Computed values

We ran r2SCAN+rVV10 on the band of the wag of H bonded to B and Ge (mixed with the rock of BH2 bonded to two Ge; twist of BH2 bonded to two Ge; one mode per cell) at the reacting site after the step B2H6(g) → BH3* + BH3(g) (at the two atoms of one dimer (bare Ge and bare Ge)) on otherwise H-covered Si(001)-2×1, with its top layer of Ge (2.4 nm² cell) (remark: the product may have lower forms) and found that its relative weight of the specified vibration in the band is 55 %. We ran r2SCAN-D4/SMD//B3LYP-D4 on the aqueous cleavage of the Si-N bond of Si(NH2)F2-N(SiH3)2 (a cluster model of silicon nitride) by water (helped by H3PO4) (3 further explicit waters, etchant at 1 mol/L, associative path) (remark: this method missed its lab check; in ωB97M-V/SMD it lies below a neighboring minimum, so is no barrier from that side) and found that its Gibbs free energy of the first transition state (Si-O bond formation) relative to the separated reactants at 25 °C is 32.0 kJ/mol and its ΔG‡(TS2, H transfer) measured from the separated reactants at 25 °C is -2.3 kJ/mol. When the gas-phase dissociative electron attachment e⁻ + AlMe(SH) → Al(SH) + CH3⁻ is calculated with ωB97M-V//ωB97X-D3(BJ) (remark: not checked against measurements), the thermochemical threshold at 0 K is 1.53 eV. We ran HSE on polar orthorhombic (Pca21) ZrO₂ with Zn on 3.12% of the cation sites and Mo on 3.12% of the cation sites (relaxed lattice parameters and positions (zero stress), one Zr₃₀ZnMoO₆₄ SQS, no configurational averaging) (remark: not checked against measurements) and found that its mean high-frequency relative permittivity is 4.71. When Ru interstitial in a-Hf₂Si₂O₅N₂ (in charge state +4, EF = (E_VBM + E_CBM)/2, averaged over the most favourable site per cell) is calculated with DD-PBE0 on r2SCAN geometries (remark: not checked against measurements; a learned potential made the glass), the insertion energy relative to an isolated Ru atom is -0.24 eV. We ran transition-state theory on r2SCAN+rVV10 on the reaction Ru(EtCp)(dmpd) → C14H19Ru* + H* (by C-H scission; Ru(EtCp)(dmpd) = (2,4-dimethylpentadienyl)(ethylcyclopentadienyl)ruthenium) on clean Ru(0001) (1.01 nm² supercell, gas pressure 10 Pa) (remark: this method missed its lab check on sticking probabilities; a lower path may exist; assumes that the H is carried off; crowded by its periodic images; the adsorbed molecule has a nearly broken bond) and found that its lg(r_net / s⁻¹) per site, competing pathways excluded, T = 150 °C is -4.7, its lg(r_net / s⁻¹) per site, competing pathways excluded, T = 250 °C is -1.0, its lg(r_net / s⁻¹) per site, competing pathways excluded, T = 350 °C is 1.5 and its lg(r_net / s⁻¹) per site, competing pathways excluded, T = 450 °C is 3.2. We ran r²SCAN on an O atom (bonded to 1 In and 3 Zn; 3.05 Å from the defect) at an O vacancy holding two H (charge 0; as two H on metals; the missing O was bonded to 1 In and 2 Zn; nearest metals Zn at 2.2 Å, In at 2.2 Å, Zn at 2.4 Å, In at 2.9 Å and Zn at 3.2 Å) in a-In–Ga–Zn–O with cation ratio In:Ga:Zn = 2:1:3 (remark: not checked against measurements; a learned potential made the glass; with the core hole its sign may differ) and found that its initial-state O 1s core-level shift (CLS) from the mean O binding energy in the defect-free film is -0.12 eV and its initial-state O 1s core-level shift (CLS) from the same atom's binding energy in the pristine structure is -0.04 eV. We ran LC-ωPBE-D3(BJ)/SMD//B3LYP-D4 with no outer waters on the aqueous conversion of [Hf(NH3)(OH)2(H2O)5]²⁺ (dodecahedral, singlet) to [Hf(NH3)(OH)2(H2O)4]²⁺ (pentagonal bipyramidal, singlet) (balancing H2O in the liquid state) (remark: not checked against measurements) and found that its ΔG°(25 °C) is -20.8 kJ/mol. When L12 NbZn₃ (Pm3̄m) (r²SCAN geometry) is calculated with r2SCAN with spin–orbit coupling + Boltzmann transport with a constant mean free path (remark: not checked against measurements), the transverse orbital magnetoresistance Δρ/ρ at Bλ = 100 T nm (averaged over three axes) is 0.61 %, the transverse orbital magnetoresistance Δρ/ρ at Bλ = 1000 T nm (averaged over three axes) is 22 %, the orbital Δρ/ρ (B ∥ I, three-axis average, Bℓ = 100 T nm) is 0.20 % and the orbital Δρ/ρ (B ∥ I, three-axis average, Bℓ = 1000 T nm) is 5.1 %. When a free-standing (100) slab of polar orthorhombic (Pca21) Hf₀.₅Zr₀.₅O₂ with 4 cation layers (c-axis polarization, plane-by-plane Hf/Zr alternation, top and bottom each with 2 × (2 F in place of one O) per 26 Å² cell) is calculated with HSE06 on r2SCAN+rVV10 geometries (remark: not checked against measurements; the k-mesh can miss a band edge), the electron affinity from the bulk CBM at the positive polar surface is 4.64 eV and the bulk-based EA of the negatively polarized surface is 4.70 eV. When the reaction Al(CH3)2Cl* → Al(CH3)2* + Cl* on Al-terminated γ-TiAl(110) precovered with 8.8 Cl per nm² (A = 1.37 nm²) is calculated with harmonic transition-state theory on optB88-vdW//rev-vdW-DF2 (remark: the same calculation in rev-vdW-DF2 missed its lab check on clean surfaces' barriers; the surface itself rearranges; the layer rearranges into a lower form than its reference; an adsorbed state may be short-lived; the barrier may be far too high, as the path may not begin at the reactant's lowest pose; counts from the reactant's rearranged layer; the search may have missed a lower arrangement of the layer; may include a further rebuilding of the surface; the layer is metastable; getting through the layer probably has a higher barrier; may be too fast, as any rise to the separated fragments isn't counted), the log10 k_fwd (s⁻¹) at 200 °C is -5.3, the log10 k_fwd (s⁻¹) at 300 °C is -2.7 and the log10 k_fwd (s⁻¹) at 400 °C is -0.9. We ran ωB97M-V//ωB97X-D3(BJ) on the gas-phase dissociation SiMe(CF3)⁻ → SiMe⁻ + CF3 (remark: not checked against measurements) and found that its dissociation energy at 0 K is 3.82 eV. When Si on In's site next to interstitial O in bixbyite In2O3 (Ia-3) (charge 0, spin 1/2, on the In site with 6 O at a mean 2.19 Å, about C1 symmetry, nucleus: In with 6 O at 2.09 to 2.29 Å, 2.25 Å from the atom with the most spin) is calculated with DD-PBE0 on HSE06 geometries (remark: this charge is never the stable one), the NQCC of ¹¹⁵In is -164 MHz and the spin density integrated over the atom's Voronoi cell is -0.006 electrons. We ran ωB97M-V//ωB97X-D3(BJ) on the gas-phase dissociative ionization e⁻ + AlH(nBu) → AlH⁺ + nBu + 2 e⁻ (remark: not checked against measurements) and found that its thermochemical threshold at 0 K is 9.85 eV. When the reaction BH3(g) + H* → BH2* + H2(g) (exchange with a surface group; the two bonds swap partners) at a surface Si atom on H-covered Si(001)-2×1, with one C atom just under the site (2.36 nm² cell) is calculated with HSE06-D3(BJ)//r2SCAN+rVV10 (remark: not checked against measurements), the reaction energy with both reactants and products at infinite separation is -0.29 eV, the ΔE_rxn from the separated reactants to the adsorbed products, prior to desorption is -0.29 eV and the energy cost of desorbing the gaseous product from the surface is 0.01 eV. We ran DD-RSH-CAM on a molybdenum-on-lithium substitution (MoLi) in ferroelectric LiNbO₃ (remark: an unsure finite-size correction; a charge may not be stable) and found that its spectral width of the emission at T = 300 K (h⁺ capture, initial q = +4) is 0.84 eV. When GaAs (F-43m) (in tension along [100], other stresses relaxed) is calculated with r²SCAN, the transverse strain perpendicular to the loading direction and to [010] at 30% tensile strain is -5.0 %, the transverse strain perpendicular to the loading direction and to [010] at 32.5% tensile strain is -5.5 % and the transverse strain perpendicular to the loading direction and to [010] at 35% tensile strain is -6.2 %. When interstitial O in amorphous In-Zn oxide (In:Zn = 5:1) (at a site where it rests at charge 0 as a peroxide ion, with O bonded to In at 2.31 Å, In at 2.36 Å, In at 2.42 Å, and O bonded to Zn at 2.06 Å, In at 2.20 Å, In at 2.39 Å, Fermi level at the conduction band minimum, against ½O2) is calculated with HSE06 (relaxed in HSE06) (remark: a learned potential made the glass; not checked against measurements, and a related check on crystals missed; one site in one model; a lower form of another sort isn't counted), the ΔEf (charge -1) is 0.72 eV. We ran r2SCAN on r2SCAN+rVV10 geometries on the reaction Si-O + HCl → Si-Cl + H-O of one molecule with one Si-O bond in amorphous SiO2 (at one 1.63 Å bond picked for a low transition state, with the attacked Si bonded to 4 O, and the leaving O to 2 Si at an angle of 122° to the bond) (remark: barely checked against measurements; a learned potential made the glass; probably about 0.2 eV too low, to judge by coupled cluster on molecules; the highest of 2 saddles) and found that its relative TS energy ΔETS (w.r.t. the gas-phase reactant and guest-free glass) is 0.97 eV and its ΔE‡ relative to the molecule's lowest minimum beside the bond is 1.20 eV. We ran LDA on perovskite SrTiO₃:Zr (5 Zr_Ti per 8 f.u.) (space group P1, single quasi-random configuration, relaxed stress-free cell, referred to pseudocubic axes a ≤ b ≤ c) (remark: the same calculation in PBEsol on the r2SCAN+rVV10 structure missed its lab check) and found that its optical dielectric constant ε_opt (E ∥ a) is 5.04, its electronic dielectric constant ε∞ along b is 5.06 and its optical dielectric constant along the c axis is 5.16. When the gas-phase dissociation MoCl4 → MoCl3 + Cl is calculated with r2SCAN-D4//ωB97X-D3(BJ) (remark: not checked against measurements), the bond strength (BDE, 0 K) is 3.65 eV. When an O atom (neighbours Ga at 1.80 Å (which has 3 O), Zn at 2.08 Å (5 O), Zn at 2.13 Å (4 O); 2.07 Å from the defect) at an O vacancy (charge +1; the missing O was bonded to 1 In, 1 Ga and 2 Zn; nearest metals Ga at 1.6 Å, In at 2.1 Å, Zn at 2.2 Å, Zn at 2.9 Å and Zn at 2.9 Å) in a-In–Ga–Zn–O with cation ratio In:Ga:Zn = 5:1:6 is calculated with LAK on r2SCAN geometries (remark: not checked against measurements; a learned potential made the glass; it may ionize in a larger cell; this form is never the stable one in HSE06), the one-third of the trace of the ¹⁷O hyperfine tensor is -47.8 MHz, the principal ¹⁷O HFCC (smallest in magnitude) is -31.9 MHz, the intermediate-magnitude principal component of the oxygen-17 hyperfine interaction is -32.4 MHz and the largest-magnitude ¹⁷O A-tensor principal component is -79.1 MHz. We ran r2SCAN+rVV10//rev-vdW-DF2 on the fragmentation of surface-bound Al(N(CH₃)₂)Cl₂ into AlCl₂ and N(CH₃)₂ adsorbates on the aluminum-terminated (100) facet of RuAl (remark: the same calculation in rev-vdW-DF2 missed its lab check) and found that its transition-state energy relative to the adsorbed reactant is 1.47 eV and its transition-state energy referenced to the vapor-phase reactant is -1.59 eV. When an O atom (bonded to 1 Si at 1.61 Å and 1 Hf at 1.89 Å with an angle of 133°; 1.8 Å into the amorphous HfO2 from the SiO2/HfO2 interface nearest the channel's lower face) in a stack of (001) silicon with HfO₂ over an interlayer of SiO₂ is calculated with HSE06 ΔSCF (remark: atoms' shifts narrowly missed their lab check; one small model of the interface; includes this model's interface dipole), the ΔBE(O 1s) vs. the interior mean of the a-SiO₂ on the channel's top surface is -0.70 eV. We ran r2SCAN + transition-state theory with a kT/h prefactor on a Ge2Si≡Si• center near the interface of HfO₂/SiO₂ with Si₀.₇₅Ge₀.₂₅(001) coherently strained to Si (0.6 Å into the Si0.75Ge0.25 from interface 4, the lower (001) face of Si0.75Ge0.25 against SiO2, total charge 0, reaction: Si-H + NH3 → Si-NH2 + H2) (remark: one path at one site in one model; the bonds that change differ from those named; an end point may not be fully relaxed; more than one step, with one saddle converged; not checked against measurements) and found that its log10 of the ZPE-corrected forward rate constant in s⁻¹ at 125 °C is -0.1 and its log10 of the ZPE-corrected forward rate constant in s⁻¹ at 400 °C is 5.4. When cerium-doped Hf₀.₅Zr₀.₅O₂, antipolar orthorhombic phase (Pbca), dopant concentration 6.25% of cation sites (on a (111) polar-phase template at -1% epitaxial strain, in its own energetically favored orientation, one Hf₁₅Zr₁₅Ce₂O₆₄ quasirandom configuration) is calculated with GGA-PBEsol (remark: not checked against measurements), the energy relative to the polar o-phase (Pca2_1) film is -10.3 meV per formula unit. We ran HSE on hydrogen at an interstitial site (Hᵢ) in InN and found that its dNN(H–N) at q = +1 is 1.03 Å. We ran HSE on carbon at an interstitial site (Cᵢ) in β-Si₃N₄ (lowest-energy configuration for each charge state) (remark: the supercell may bias an open shell's anisotropy; not checked against measurements) and found that its gradient of formation energy against tensile biaxial strain, (001) plane, charge -1, p-type limit (EF at VBM) is -32 meV/%, its minimum ∂E_form/∂ε over orientations, uniaxial tension along [100] with lateral relaxation, charge state -1, Fermi level at Ev is -46 meV/% and its maximum strain derivative of the defect formation energy over orientations, uniaxial tension along [100], charge state -1, Fermi level at the VBM is 29 meV/%. We ran transition-state theory on rev-vdW-DF2//r2SCAN+rVV10 on the reaction HfCl4 → HfCl3* + Cl* at a full inhibitor layer of bis(dimethylamino)dimethylsilane (bound by SiMe2(NMe2)2 + H* → SiC4H12N* + C2H7N; 1.9 per nm²) on disordered RuO2 layer on Ru(0001), with 3.8 OH per nm² (a model of ruthenium's native oxide) (1.57 nm² cell, gas at 10 Pa) (remark: not checked against measurements; its electronic state is in doubt; one patch of a glass that a learned potential made; the product can fall back, so it assumes a further step that takes 1 s; with estimated vibrations) and found that its lg(r_net / s⁻¹) per site, competing pathways excluded, T = 150 °C is 0.9, its lg(r_net / s⁻¹) per site, competing pathways excluded, T = 250 °C is -2.1 and its lg(r_net / s⁻¹) per site, competing pathways excluded, T = 350 °C is -4.2. When the reaction HfCp(NMe2)3 → C11H22HfN3* + H* (by C-H scission; HfCp(NMe2)3 = (cyclopentadienyl)tris(dimethylamido)hafnium) at a full inhibitor layer of CF3COOH (bound by CF3COOH → C2OF3* + O* + ½ H2; 3.4 per nm²) on clean W(110) (1.48 nm² supercell, gas pressure 10 Pa) is calculated with transition-state theory on rev-vdW-DF2//r2SCAN+rVV10 (remark: not checked against measurements; the adsorbed precursor is ionized, so this holds only at about one per cell; with estimated vibrations), the log10 of the forward rate constant from the adsorbed state (s⁻¹) at 250 °C is 10.5. When a single Al atom on unsupported pristine trigonal-prismatic (1H) monolayer MoS₂ at 2% equibiaxial tensile strain (initial adsorption site, periodic layer of 81 atoms per supercell) is calculated with HSE06+rVV10 on r2SCAN+rVV10 geometries (remark: the spin state depends on the k-mesh), the HOMO energy relative to the vacuum level on the atom's side is -4.74 eV and the LUMO energy referenced to vacuum at the atom-bearing face is -4.43 eV. When gaseous ScCl3(OH2)⁻ (doublet, anion of: aquatrichloroscandium) is calculated with ωB97X-D3(BJ), the Sc partial atomic charge (Hirshfeld) is 0.16 e, the Hirshfeld partial charge on each chlorine atom is -0.41 e, the Hirshfeld charge on the aqua ligand is 0.06 e, the Hirshfeld atomic spin population of scandium is 0.92, the Hirshfeld spin population per Cl atom is 0.02 and the Hirshfeld spin population on the aqua ligand is 0.03.